First-principles data

oxygen chemisorbed on a one-atom-thick zinc overlayer on iridium on the (0001) face of ruthenium at +6 percent strain; PET-MAD (a learned potential); ΔE_ads(O, θ = 1/4 ML) -3.76 eV; differential O adsorption energy from 1/4 to 1/2 ML -3.30 eV; adsorption energy of oxygen on increasing the coverage from 1/2 to 1 ML -1.36 eV; vertical vibrational frequency of oxygen at a coverage of 1/4 monolayer 413 cm^-1
O adlayer on a monolayer Rh film atop Os on the Pt(111) substrate; RPA (VASP); ΔE_ads(O, θ = 1/4 ML) -1.87 eV